Compound & Symmetry & Method & Plasma frequency [eV] & RMS Fermi speed [×10⁶ m/s] & Allen–Dynes logarithmically averaged phonon energy [meV] & ħω̄_2 [meV] & EPC constant λ × second moment of the phonon energy ⟨ω²⟩ [meV²] & λ-weighted median phonon energy [meV] \\
\hline
SrIr$_2$Ge$_2$ & I4/mmm & DFT-r2SCAN & 4.0 & 0.71 & 14 & 17 & 68 & 13 \\